Compound & Space group & Case & expt. & Functional & Remark & Result \\
\hline
vanadium molybdenum silicide V$_5$MoSi$_2$ & P$\bar{4}$m2 & titanium-on-vanadium substitution (Ti$_{\mathrm{V}}$) (site 1 of 2), 1 out of 20 & - & HLE17 & - & density of states within about 0.4 eV of the Fermi energy 1.197 states/eV per atom \\
zinc-blende BeS & F-43m & Bi substituting for Be, 3.7% Bi & - & DD-r²SCANH & doubtful & total magnetization of the cell 0.250 Bohr magnetons; largest local magnetic moment (spin contribution) 0.070 Bohr magnetons \\
L10 NiFe & - & - & Fe0.5Ni0.5 (alloy, Fm-3m): ordered moment = 2.6 μB (for Fe, neutron diffraction and magnetometry) & LDA & - & density of states within about 0.4 eV of the Fermi energy 1.049 states/eV per atom; spin polarisation in the vicinity of the Fermi level -0.73 %; largest local magnetic moment (spin contribution) 2.300 Bohr magnetons \\
LuY$_{3}$LaP$_{5}$ & Cm & - & - & r²SCAN & - & density 5.179 g/cm3; average nearest-neighbor distance 2.815 Å; unit-cell edge length a 12.81 Å; length of lattice vector b 5.746 Å; lattice parameter c 9.058 Å; lattice parameter β (conventional cell) 135.0 degrees \\
Hf4SiN2 & Cmcm & Al substituting for Si, 1 in 4 & - & r²SCAN & - & density of states within about 0.4 eV of the Fermi energy 0.367 states/eV per atom \\
strontium uranium copper sulfide Sr$_2$UCu$_2$S$_5$ & C2/m & - & - & PBEsol+U & - & magnetic moment 0.20 μB per atom \\
scandium indium gallium nitride Sc$_3$In$_3$Ga$_2$N$_8$ & C2/m & neutral antisite gallium on the indium sublattice (Ga$_{\mathrm{In}}$) (site 1 of 2), 48-atom simulation cell & - & HSE & - & calculated largest gap near E$_F$ 2.510 eV; calculated HOMO-LUMO gap 2.510 eV \\
zirconium tantalum aluminum carbide Zr$_3$Ta$_3$Al$_2$C$_4$ & P3m1 & neutral zirconium vacancy (V$_{\mathrm{Zr}}$) (site 1 of 3), 36-atom host supercell, chemical potentials taken from the elemental phases & - & PET-OMat-S (machine-learned potential) & - & defect formation enthalpy ΔH$_f$ 4.86 eV \\
tin platinum sulfide Sn$_3$Pt$_2$S$_{10}$ & P$\bar{3}$m1 & - & - & HSE06+D3(BJ) & - & calculated largest gap near E$_F$ 1.123 eV; calculated HOMO-LUMO gap 1.123 eV \\
calcium palladium hydride Ca$_2$PdH$_4$ & I4/mmm & neutral copper in an interstitial position (Cu$_{\mathrm{i}}$), 35-atom host supercell, chemical potentials taken from the elemental phases & - & MACE-MPA-0 (machine-learned potential) & - & defect formation enthalpy ΔH$_f$ 0.88 eV \\
Ru2CoNi2Al3 & R3m & neutral Co-on-Ru antisite (8-fold site), 32-atom cell, from the pure elements & - & HSE & doubtful: it includes the strain energy of another functional's geometry & defect formation enthalpy ΔH$_f$ 0.01 eV \\
Zr$_2$SbP & P6$_3$/mmc & - & - & r²SCAN & - & unit-cell edge length a 3.845 Å; lattice parameter c 13.31 Å \\